{"formula": "K12SiTe3F10 (110)", "sg": "#47", "xc": "r²SCAN", "remark": "the crystal distorts in a learned potential", "semilocal electron affinity [eV]": -0.15, "semilocal ionisation energy [eV]": 2.88}
{"formula": "Rb3Rh2I9 (01-12)", "sg": "#167", "xc": "r²SCAN+rVV10", "remark": "about 0.7 eV less on a face of like energy", "semilocal electron affinity [eV]": 4.62, "semilocal ionisation energy [eV]": 5.91}
{"formula": "CdZn4S5 (11-20)", "sg": "#156", "xc": "r²SCAN+rVV10", "semilocal electron affinity [eV]": 4.00, "semilocal ionisation energy [eV]": 5.94}
{"formula": "NaHoGe2Te4 (001)", "sg": "#11", "xc": "r²SCAN+rVV10", "remark": "4f levels left out", "semilocal electron affinity [eV]": 4.28, "semilocal ionisation energy [eV]": 5.22}
{"formula": "KBa2PCl2 (10-10)", "sg": "#186", "xc": "r²SCAN+rVV10", "remark": "about 0.9 eV less on a face of like energy", "semilocal electron affinity [eV]": 1.72, "semilocal ionisation energy [eV]": 3.35}
{"formula": "HgZn3S4", "sg": "Pmn21", "case": "(010) surface", "xc": "r²SCAN+rVV10", "semilocal electron affinity [eV]": 4.39, "semilocal ionisation energy [eV]": 6.14}
{"formula": "scheelite hafnium germanate (001)", "xc": "r²SCAN+rVV10", "semilocal electron affinity [eV]": 3.07, "semilocal ionisation energy [eV]": 8.09}
{"formula": "beta′-lithium nickel phosphate (010)", "xc": "r²SCAN+U+rVV10", "semilocal electron affinity [eV]": 4.22, "semilocal ionisation energy [eV]": 8.06}
{"formula": "Sr3Nb2O8", "sg": "R-3m", "case": "(01-15) surface", "xc": "r²SCAN+rVV10", "remark": "about 0.8 eV more on a face of like energy; the crystal distorts in a learned potential", "semilocal electron affinity [eV]": 1.75, "semilocal ionisation energy [eV]": 6.66}
{"formula": "CuIn4SbF20", "sg": "P-1", "case": "(001) surface", "xc": "r²SCAN+rVV10", "semilocal electron affinity [eV]": 9.54, "semilocal ionisation energy [eV]": 11.14}
{"formula": "CaHg3Cd3O6(OH)Cl", "sg": "C2/m", "case": "(001) surface", "xc": "r²SCAN+rVV10", "remark": "the crystal distorts in a learned potential", "semilocal electron affinity [eV]": 6.75, "semilocal ionisation energy [eV]": 7.95}
{"formula": "Cs3LiAg2TeS2", "sg": "Cmcm", "case": "(130) surface", "xc": "r²SCAN+rVV10", "semilocal electron affinity [eV]": 1.54, "semilocal ionisation energy [eV]": 2.97}
{"formula": "Zn3(BO3)2 (trizinc diborate)", "sg": "#58", "case": "(011) slab", "xc": "r²SCAN+rVV10", "semilocal electron affinity [eV]": 2.86, "semilocal ionisation energy [eV]": 6.26}
{"formula": "Tb6IrI10", "sg": "P-1", "case": "(001) surface", "xc": "r²SCAN+rVV10", "remark": "4f levels left out", "semilocal electron affinity [eV]": 4.02, "semilocal ionisation energy [eV]": 4.15}
{"formula": "LiNbO2F2 (100)", "sg": "#14", "xc": "r²SCAN+rVV10", "semilocal electron affinity [eV]": 4.38, "semilocal ionisation energy [eV]": 8.40}
{"formula": "tolbachite (CuCl2)", "sg": "C2/m", "case": "(001) surface", "xc": "r²SCAN+rVV10", "semilocal electron affinity [eV]": 6.19, "semilocal ionisation energy [eV]": 7.32}
{"formula": "KNa2BiO4 (110)", "sg": "#12", "xc": "r²SCAN+rVV10", "semilocal electron affinity [eV]": 3.05, "semilocal ionisation energy [eV]": 4.47}
{"formula": "SmPS4 (101)", "sg": "#142", "xc": "r²SCAN", "remark": "4f levels left out", "semilocal electron affinity [eV]": 3.57, "semilocal ionisation energy [eV]": 6.19}
{"formula": "CsSi", "sg": "I-42m", "case": "(101) surface", "xc": "r²SCAN+rVV10", "semilocal electron affinity [eV]": 0.55, "semilocal ionisation energy [eV]": 2.06}
{"formula": "VSbO5", "sg": "P41212", "case": "(201) surface", "xc": "r²SCAN+rVV10", "semilocal electron affinity [eV]": 5.89, "semilocal ionisation energy [eV]": 8.37}
{"formula": "NaSr5Ca2MnMo7O32 (001)", "sg": "#81", "xc": "r²SCAN+rVV10", "semilocal electron affinity [eV]": 6.07, "semilocal ionisation energy [eV]": 7.43}
{"formula": "In6IrO12", "sg": "R-3", "case": "(0001) surface", "xc": "r²SCAN+rVV10", "semilocal electron affinity [eV]": 5.78, "semilocal ionisation energy [eV]": 6.62}
{"formula": "CsLiAl4Sb2Te4 (001)", "sg": "#44", "xc": "r²SCAN+rVV10", "semilocal electron affinity [eV]": 0.17, "semilocal ionisation energy [eV]": 1.69}
{"formula": "Cs8Li4Ga3AlAs8 (100)", "sg": "#5", "xc": "r²SCAN+rVV10", "semilocal electron affinity [eV]": 0.18, "semilocal ionisation energy [eV]": 1.32}